Simulation summary

## reconstructed F-terminated amorphous Al2O3, recoil ejection of AlF from the surface, single trajectory, recoil energy 18.28 eV, whole AlF group kicked along the outward surface normal, 3 Al–O bonds to the surface, group's Al atom 1.40 Å below the topmost atom, 1.11 nm² cell, 0 K
r2SCAN molecular dynamics results
remark: a learned potential made the glass
magnetisation integrated within the AlF group's atomic spheres at t = 6.18 fs: 0.00 μ_B
magnetisation integrated within the AlF group's atomic spheres at t = 12.52 fs: 0.00 μ_B
magnetisation integrated within the AlF group's atomic spheres at t = 19.33 fs: 0.00 μ_B
magnetisation integrated within the AlF group's atomic spheres at t = 28.59 fs: 0.16 μ_B
magnetisation integrated within the AlF group's atomic spheres at t = 38.4 fs: 0.32 μ_B
magnetisation integrated within the AlF group's atomic spheres at t = 49.38 fs: 0.29 μ_B